Within CHGNet 0.3.0 (machine-learned potential), Nb3ZrCN3 in Pm (-1.2% biaxial strain in the (001) plane) is found to have a strain-induced change in total energy of 3.266 meV/atom and an average in-plane normal stress (+ tensile, − compressive) of -3.833 GPa. Li$_4$Na$_2$HgPb in #123 was studied in PBEsol, where its formation energy from the elements equals -0.24 eV/atom. A freestanding sheet of tin monoxide (uniaxial Δa/a$_0$ = -1.5%, with a the shortest lattice vector) was studied in r2SCAN, where its mean nearest-neighbour (NN) spacing equals 2.217 Å, its separation of the outermost nuclei along the surface normal equals 2.354 Å, its shortest O–X distance (X in the first shell) equals 2.217 Å, its largest O–ligand distance in the first coordination shell equals 2.234 Å and its in-plane lateral strain equals 1.483 %. AlIn in P4/mmm was studied in r2SCAN (remark: without LO-TO splitting), where its highest optical phonon frequency at Γ equals 213 cm⁻¹. Within LDA, a freestanding sheet of TaNbMo$_2$Se$_8$ (+1.5% in-plane uniaxial strain perpendicular to the shortest lattice vector, other dimensions fixed) is found to have a theoretical bandgap energy of 0.00 eV. Within PET-OMat-S (machine-learned potential), B5Sb3As2 in Imm2 is found to have a bulk modulus B$_0$ of 106 GPa. rock salt strontium telluride in #225 was studied in r2SCAN+D3(BJ), where its Poisson's ratio ν$_H$ in the Hill approximation equals 0.236, its longitudinal sound velocity v$_l$ (polycrystalline) equals 3.742 km/s, its transverse wave speed c$_T$ in a polycrystalline solid equals 2.198 km/s and its θ$_D$ from the mean sound velocity equals 217.6 K. LiAsCr$_4$O$_8$ in #119 ((001) biaxial strain, ε = -1%) was studied in PBEsol, where its net magnetic moment μ equals 0.00 μB/atom. InGa2Sb3 in Imm2 (+2% biaxial strain in the (001) plane) was studied in PBE+D3(BJ), where its strain-induced change in total energy equals 5.008 meV/atom and its average in-plane normal stress (+ tensile, − compressive) equals 1.279 GPa. Within MS2, MoRhIr$_2$ in #156 is found to have a density of states within about 0.2 eV of the Fermi energy of 0.868 states/eV per atom and a mean Fermi speed of 4.543 10⁵ m/s. Within PBE+D3(BJ), WMoS$_2$Se$_2$ in #187 ((0001) biaxial strain, ε = +2%) is found to have a (0001) out-of-plane strain of -0.691 %. Within rev-vdW-DF2, SrMgI4 in R-3m is found to have a formation energy from the elements of -1.48 eV/atom.